Calculated properties

When monoclinic Pb3SSe2 (No. 12) (Immm order) is calculated with PET-OMAD-S (machine-learned potential), the relative energy E_rel (reference: C2/c ordering) is 0.011 meV per atom.